First-principles data

According to r2SCAN+rVV10, Sr2TeCl2 in P-3m1 has a density of 3.93 g/cm³, an energy above competing phases of 16 meV/atom and a cohesive energy of 4.36 eV/atom.
At the r2SCAN level, MgGa2O4 in R3m shows a formation energy of -2.36 eV per atom.
According to r2SCAN, ThAl4 in Imma has a volume of 20.3 Å³ per atom.
According to the study of doping limits (r2SCAN, against HSE06's band edges), Ba3AlN3 in P63/m has a p-type doping limit above the valence-band top of 0.34 eV and a n-type doping limit below the conduction-band bottom of -1.13 eV.
At the PBE level, the (110) face of Pb (lead) in Fm-3m shows a work function of 3.70 eV. Experiment gives Pb (fcc, Fm-3m) a work function of 4.25 eV (photoelectric emission).
At the r2SCAN level, Na3Li(CO3)2 in C2/m shows a density of 2.62 g/cm³, an energy above competing phases of 16 meV/atom and a cohesive energy of 4.98 eV/atom.
At the HSE06 level, MgBe2MoO6 in R-3 shows a calculated least direct gap of 3.75 eV.
At the the study of a defect (r2SCAN, against HSE06's band edges) level, interstitial H in Li3Mg2SbTe2 in P3m1 shows a formation energy of interstitial H⁺ at the valence-band top of 1.17 eV and a defect's formation energy in mid-gap, under the growth that favours it of 1.79 eV.